First-principles data

* zinc-blende InP (F-43m), Mg on In's site next to S on P's site, charge 0, atom: P with 1 Mg at 2.50 Å and 3 In at 2.53 to 2.55 Å, 2.5 Å from the defect: DFT-r2SCAN P Bader charge q (ground state) -1.06 e, defect-induced change in the Bader charge on phosphorus -0.24 e